First-principles data

Calculations on HfZr2N3 (P-3m1) with PET-OMAD-S (machine-learned potential) yield a lowest optical phonon at the zone centre (negative if imaginary) of 122.6 cm⁻¹. Calculations on W4GaS8 (F-43m) with PET-OMat-S (machine-learned potential) yield a lowest optical phonon at the zone centre (negative if imaginary) of 97.16 cm⁻¹. With PET-OMat-S (machine-learned potential), we obtain for CoNiGe2Si2 (R-3m) a lowest optical phonon at the zone centre (negative if imaginary) of 85.92 cm⁻¹. With PET-OMat-S (machine-learned potential), we obtain for Co6MoSi6 (P6/mmm) a lowest optical phonon at the zone centre (negative if imaginary) of -73.78 cm⁻¹. With PET-MAD-S 1.6 (machine-learned potential), we obtain for TiNbSi4 (F222) a lowest optical phonon at the zone centre (negative if imaginary) of 199.9 cm⁻¹. Calculations on BaSrBi (I4/mmm) with PET-MAD-S 1.6 (machine-learned potential) yield a lowest optical phonon at the zone centre (negative if imaginary) of 47.51 cm⁻¹. Calculations on Li2TaNbN4 (C2/m) with MACE-MPA-0 (machine-learned potential) yield a lowest optical phonon at the zone centre (negative if imaginary) of -135.7 cm⁻¹. Calculations on TiMoN2 (P-3m1) with PET-OMAD-S (machine-learned potential) yield a lowest optical phonon at the zone centre (negative if imaginary) of 202.7 cm⁻¹. With DFT (PBE), we obtain for NiZnSe2 (R-3m) a lowest optical phonon at the zone centre (negative if imaginary) of 63.76 cm⁻¹. Calculations on ordered Hf0.5Ti0.5H2 (R-3m) with DFT (PBE) yield a lowest optical phonon at the zone centre (negative if imaginary) of 156.6 cm⁻¹. Calculations on GaVC2 (P63mc) with PET-OMAD-S (machine-learned potential) yield a lowest optical phonon at the zone centre (negative if imaginary) of 83.81 cm⁻¹. With DFT (PBEsol), we obtain for CsRbH2 (R-3m) a lowest optical phonon at the zone centre (negative if imaginary) of 45.70 cm⁻¹. Calculations on In3P2As (I-4m2) with PET-OMat-S (machine-learned potential) yield a lowest optical phonon at the zone centre (negative if imaginary) of 55.50 cm⁻¹. With PET-OMat-S+D3(BJ) (machine-learned potential), we obtain for CaCdCl4 (C2/m) a lowest optical phonon at the zone centre (negative if imaginary) of 50.91 cm⁻¹. Calculations on ordered Si1.5Ge0.5C (I-4m2) with DFT (PBEsol) yield a lowest optical phonon at the zone centre (negative if imaginary) of 113.7 cm⁻¹. Calculations on ordered Hf0.5Zr0.5 (R-3m) with DFT (PBE) yield a lowest optical phonon at the zone centre (negative if imaginary) of 64.26 cm⁻¹. With DFT-LDA, we obtain for PbSnSSe (R3m) a lowest optical phonon at the zone centre (negative if imaginary) of 24.49 cm⁻¹. With SevenNet-l3i5 (machine-learned potential), we obtain for MnReGe2 (P21) a lowest optical phonon at the zone centre (negative if imaginary) of 65.85 cm⁻¹. With PET-MAD-S 1.6 (machine-learned potential), we obtain for ordered Ga0.5Al0.5Sb (Cm) a lowest optical phonon at the zone centre (negative if imaginary) of 44.27 cm⁻¹. With MACE-MPA-0 (machine-learned potential), we obtain for Zn3SSeTe (P3m1) a lowest optical phonon at the zone centre (negative if imaginary) of 40.96 cm⁻¹. With DFT (PBE), we obtain for CdSnO3 (C2/m) a lowest optical phonon at the zone centre (negative if imaginary) of 65.12 cm⁻¹. Calculations on Zn5SeTe4 (Imm2) with Stillinger-Weber (force field) yield a lowest optical phonon at the zone centre (negative if imaginary) of 51.83 cm⁻¹. With DFT (PBE), we obtain for Hg5SSe2Te2 (R3m) a lowest optical phonon at the zone centre (negative if imaginary) of 15.23 cm⁻¹. Calculations on NiCuSe2S2 (P2/m) with MACE-MPA-0 (machine-learned potential) yield a lowest optical phonon at the zone centre (negative if imaginary) of 52.55 cm⁻¹.